{"compound": "hexagonal Co6CaSb4", "space_group": "P-6m2", "method": "r2SCAN", "average QTAIM charge of Ca [e]": 1.35, "average QTAIM charge of Co [e]": -0.04, "average QTAIM charge of Sb [e]": -0.28}
{"compound": "orthorhombic Zn9Fe4Zr11", "space_group": "Cmmm", "method": "r2SCAN", "average QTAIM charge of Zr [e]": 1.21, "average QTAIM charge of Fe [e]": -1.27, "average QTAIM charge of Zn [e]": -0.91}